Compound & Space group & System & Theory & Result \\
\hline
monoclinic ordered Si$_{2.5}$Ge$_{0.5}$N$_{4}$ & Pm & ε_[010] = +2.4%, uniaxial & HSE06@PBE & theoretical min. direct gap 5.482 eV \\
cubic HfNi$_{4}$Sn & F$\bar{4}$3m & - & PET-OMat-S (machine-learned potential) & lowest Γ-point phonon frequency excluding acoustic modes (imaginary reported as negative) -27.97 cm-1 \\
orthorhombic ZnSiPSb & I2$_{1}$2$_{1}$2$_{1}$ & - & SevenNet-l3i5 (machine-learned potential) & lowest Γ-point phonon frequency excluding acoustic modes (imaginary reported as negative) 80.48 cm-1 \\
tetragonal ZnGaAlSe$_{4}$ & I$\bar{4}$ & - & DFT (LDA) & V/N 22.9 Å^3/atom \\